formula, symmetry, case, method, remark, result
H3PO4-induced splitting of the Si–N bond in a water-solvated silicon nitride cluster (Si(OH)3-NH2), -, "with 6 extra explicit water molecules and 1 M etchant, via an associative route", ωB97M-V/SMD//B3LYP-D4, this method missed its lab check, electronic energy of the reactant complex relative to the separated reactants -80.7 kJ/mol; electronic energy of the intermediate relative to the separated reactants (adduct) -108.5 kJ/mol; electronic energy of the second transition state relative to the separated reactants (Si-N breaks) -71.4 kJ/mol; electronic energy of the product complex relative to the separated reactants -143.9 kJ/mol
HfSiO4, "I41/amd, No. 141", "Si–Y complex (Si_Hf–Y_Hf), charge 0, spin 1/2, about Cs symmetry, nucleus: O with 1 Si at 1.61 Å and 2 Hf at 2.12 to 2.27 Å, 2.7 Å from the atom with the most spin, mean of 2 alike", PBEsol on HSE06 geometries, "a lower, rearranged state exists; the sign means little, as η is near 1", quadrupole coupling eQVzz/h of ¹⁷O 2.15 MHz
4-atom Sb cluster on the bare TiC(100) surface, -, most stable three-dimensional or standing geometry, r2SCAN+rVV10, -, shortest Sb-Sb distance within the cluster 2.81 Å; shortest distance to a surface C atom 2.16 Å; net Bader charge on the cluster 0.52 e; net Hirshfeld spin moment on the cluster 0.0 μB; adhesion energy against the free cluster frozen in this shape (positive if bound) 5.72 eV
Pd monomer at an A step (square microfacet) on Ru(0001), -, -, transition-state theory on RPBE with PBEsol's prefactor, the same calculation in r2SCAN+rVV10 missed its lab check on barriers, rate per path of descending the step by a hop (25 °C) 450 s⁻¹; rate per path of descending the step by a hop (100 °C) 39000 s⁻¹; rate per path of descending the step by a hop (250 °C) 6.5e+06 s⁻¹; rate per path of descending the step by a hop (400 °C) 1.1e+08 s⁻¹
a bilayer of GaSe-type GaInS2 (S-In-Ga-S from the bottom) on ZrS2 midway between AbC AccA and AbC BaaB stacking, -, "sites lettered from the bottom, anions in capitals, strained to a common lattice", rev-vdW-DF2, not checked against measurements, energy relative to AbC AccA stacking 19.57 meV per unit cell; interlayer spacing between the facing atomic planes 3.087 Å; electrostatic potential step (vacuum above minus below) 375.2 mV
the gas-phase reaction Hf(N(CH3)2)3Cp + cyclo[CH2SiH2CH2SiH2] → Hf(CH2SiH2CH2SiH2(cyclo[CHCHCHCHCH]))(N(CH3)2)3, -, second reactant: a molecular model of a carbosilane ring of two Si; surface modeled: a low-k organosilicate, ωB97X-D3(BJ), -, Hf-C distance (reacting bond in the first reactant) 2.51 Å; Hf-C Mayer bond order (reacting bond in the first reactant) 1.60; Hirshfeld charge on the Hf in the first reactant 0.63 e; Si-C distance (reacting bond in the second reactant) 1.89 Å; Si-C Mayer bond order (reacting bond in the second reactant) 1.03; Hirshfeld charge on the Si at the reaction site in the second reactant 0.34 e
O vacancy with added N near the amorphous SiO2/amorphous InGaZnO4 interface (model 2), -, 0.5 angstroms inside the InGaZnO4 (amorphous) from interface 1, DFT-HSE06, one site in one model; the glass itself may hold the carrier; the passivant doesn't stay bonded at the defect; includes a wider rearrangement of the stack; an unsure charge correction; this method missed its lab check, transition level above valence band of amorphous InGaZnO4 (+5/+4) 0.81 eV
tetragonal (P4mm) PbTiO3(001) sandwiched between short-circuited Ag(001) electrodes, -, "16 cation planes thick, ending in TiO2 below and PbO above, fcc Ag strained to fit the film, abrupt single-domain model, polarized toward the top interface, reached by spontaneous reversal from the opposite polarity, at the interface that the polarization points toward", r2SCAN+rVV10, not checked against measurements; the electrode is strained by up to 5.0%; the film reconstructed here, areal density of contacts from the film's Pb to the electrode's Ag 6.6 per nm²; shortest length of contacts from the film's Pb to the electrode's Ag 2.82 Å; mean length of contacts from the film's Pb to the electrode's Ag 2.82 Å
zinc-blende SiC, -, "C–N complex (C_Si–N_C), lowest-energy configuration for each charge state", DD-r2SCAN, not checked against measurements, "lowest principal value of the elastic dipole (positive if it expands the crystal) (charge +1, Fermi level at the valence band top) -21.1 eV; middle principal value of the elastic dipole (positive if it expands the crystal) (charge +1, Fermi level at the valence band top) -21.1 eV; highest principal value of the elastic dipole (positive if it expands the crystal) (charge +1, Fermi level at the valence band top) 3.2 eV"
parallel-plate capacitor of wurtzite-type AlN(0001) with both W(110) plates grounded, -, "8 cation planes thick, bcc W strained to fit the film, abrupt single-domain model, polarized from bottom to top, with one N vacancy in the outermost layer at the bottom interface, one per 42 Å², neutral cell", PBEsol with a finer k-mesh on r2SCAN+rVV10 geometries, not checked against measurements, "vacancy formation energy (relative to N2 at 0 K, uncorrected) 2.61 eV"
a-InGaZnO4, -, "O atom (bonded to 3 In; 3.89 Å from the defect) at an O vacancy (charge +2; the missing O was bonded to 1 In, 1 Ga and 2 Zn; nearest metals Zn at 2.2 Å, Zn at 2.4 Å, Ga at 2.5 Å, In at 2.6 Å and Ga at 3.5 Å)", LAK on r2SCAN geometries, such values missed their lab check; a learned potential made the glass, quadrupole coupling C_Q of ¹⁷O 3.95 MHz
a-In2O3, -, "O atom (bonded to 3 In at 2.04 to 2.13 Å), quenched sample no. 7, free of defects", HSE06 on r2SCAN geometries, such values missed their lab check; a learned potential made the glass, quadrupole coupling C_Q of ¹⁷O 5.36 MHz
amorphous SiOₓ with x = 1.75 (modelled as Si40O70), -, one N2 molecule, PBE0-D3(BJ) on r2SCAN+rVV10 geometries, not checked against measurements; the glass is a bond-switching model, "solution energy at the lowest site (from the free gas, negative if bound, median over 5 cells) -0.30 eV"
reaction IrF2* + H* → IrF* + HF* on Si-terminated IrSi(011) (axes b < a < c) precovered with 10.2 F per nm², -, 1.57 nm² surface supercell, rev-vdW-DF2, this method missed its lab check on clean surfaces' barriers; the layer has a lower arrangement that the search missed; the surface itself rearranges; the search may have missed a lower arrangement of the layer; may include a further rebuilding of the surface; the clean surface's value is doubtful; the top lies below the separated reactants or products, "energy of the transition state less that on the clean surface, both relative to the gas 1.26 eV"
shorted metal-ferroelectric-metal structure of Pca2_1 ZrO2(001) with Mo(110) as top and bottom electrodes, -, "8 cation planes thick, bcc Mo strained to fit the film, abrupt single-domain model, polarization counted from cubic fluorite, with 1/2 O added and 1/2 H added for each outermost cation at its top interface, polarized toward the top interface", r2SCAN+rVV10, not checked against measurements, out-of-plane zero-field polarization of the structure in the film's middle (counted from cubic fluorite) 52.8 μC/cm²; electric displacement field in the film's middle 52.5 μC/cm²; out-of-plane strain in the film's middle (relative to the bulk at the same in-plane lattice) 0.0 %; mean out-of-plane polar cation-anion offset in the bulk 0.29 Å
"initially bare tetragonal SrTiO3(001), TiO2-ended, after replacing 7.4 O per nm² by S", -, surface unit cell of 1.21 nm², r2SCAN+rVV10, "a rebuilt layer, which a real surface needn't reach", mean Bader charge before the modification (surface Sr bonded to 1 S of the added atoms) 1.62 e; mean Bader charge after the modification (surface Sr bonded to 1 S of the added atoms) 1.59 e; mean length of the intact back bonds to O before the modification (surface Sr bonded to 1 S of the added atoms) 2.699 Å; mean length of the intact back bonds to O after the modification (surface Sr bonded to 1 S of the added atoms) 2.693 Å
bilayer of GaSe-type GaInS2 (S-Ga-In-S from the bottom) on GaSe-type GaInS2 (S-In-Ga-S from the bottom) sliding from AbbA BaaB to AbbA CbbC stacking, -, "stacking listed bottom to top, anions in uppercase", optB86b-vdW, not checked against measurements, lattice constant (fixed at the lone layer's) 3.724 Å; peak interlayer shear stress (out of AbbA CbbC stacking) 374 MPa
interstitial Nb in amorphous InGaZnO4, -, EF halfway between the valence and conduction band edges, DD-PBE0 on r2SCAN geometries, "not checked against measurements; a learned potential made the glass; the cell was lower at charge +4, which isn't counted", most stable charge state 5 e
amorphous Ga-Zn-O with Ga:Zn = 5:1, -, "H atom (of a hydroxyl; nearest O at 0.972 and 1.89 Å; its O has Ga at 1.97 Å (which has 4 O), Ga at 2.22 Å (5 O), Zn at 2.22 Å (5 O)) at interstitial H (charge -1; as a hydroxyl; nearest metals Ga at 2.2 Å, Zn at 2.5 Å, Ga at 2.5 Å, Ga at 2.7 Å and Ga at 3.1 Å)", DFT-r2SCAN, "such values missed their lab check, which had only other elements; a learned potential made the glass; metals trap two of the electrons; includes a lasting rearrangement of the glass", quadrupole coupling C_Q of ²H 0.268 MHz; field-gradient asymmetry η 0.06
clean Cu(111), -, "C atom (in C11H10Co2O5; bonded to H, C and 2 Co) of the adsorbed product of the step CCTBA → CO* + C11H10Co2O5* (CCTBA dissociates at its Co-C bond), coverage 1.14 × 10¹⁴ cm⁻²", r2SCAN on r2SCAN+rVV10 geometries, the product may have lower forms, "Bader charge of C (ground state) -0.31 e; Bader charge of C (with the core hole, counting its charge) -1.26 e; adsorbate's gain of Bader electrons with the core hole (which overstates the charge transfer) 0.88"
gaseous BCl(NEtMe), -, name: chloro(ethylmethylamido)boron, G0W0@ωB97X-D3(BJ)//ωB97X-D3(BJ), not checked against measurements, "binding energy of occupied level 1 (counted from the highest, with levels of like energy grouped) 8.1 eV; binding energy of occupied level 2 (counted from the highest, with levels of like energy grouped) 9.9 eV; binding energy of occupied level 3 (counted from the highest, with levels of like energy grouped) 11.8 eV; binding energy of occupied level 4 (counted from the highest, with levels of like energy grouped) 12.2 eV; binding energy of occupied level 5 (counted from the highest, with levels of like energy grouped) 12.4 eV; binding energy of occupied level 6 (counted from the highest, with levels of like energy grouped) 12.9 eV"
substitutional Cl on the O site in amorphous In-Zn-O (In:Zn = 5:1), -, "O site, originally CN = 3 with r(O–In) = 2.10, 2.11, 2.15 Å, EC − EF = 0, w.r.t. ½Cl2 and ½O2", DFT-r2SCAN, a learned potential made the glass; not checked against measurements; one site in one model; may include the glass's own relaxation; includes a lasting rearrangement of the glass, formation energy (charge +1) 0.40 eV
"OH/H-terminated AlN(10-10) (one OH on each surface Al, one H on each surface N)", -, "band of the antisymmetric Al-N stretch of NH bonded to three Al (one mode per cell) at the reacting site after the step O-H* + HfCl4 → O-HfCl3* + HCl, 0.9 nm² supercell", rev-vdW-DF2, the product may have lower forms, harmonic wavenumber 675 cm-1
pristine (010) surface of β-Ga2O3, -, "ordered monolayer of the carboxylic acid C9H18O2 (R-COOH → RCOO* + H*, R = octyl, H* on a surface anion), coverage 2.91 molecules nm⁻², 2 per surface cell", optB88-vdW on rev-vdW-DF2 geometries, this kind of calculation missed its lab check; such changes were mostly too negative, "change in work function on coating (the step in the vacuum level, with no band bending) -1.54 eV"